Computed values

According to r²SCAN, YCo4Sn4Ge2 (I-42m) has a cell volume per atom of 17.4 Å³ per atom.

According to r²SCAN, BaScCo4P4 (P4/mmm) has a cell volume per atom of 15.2 Å³ per atom.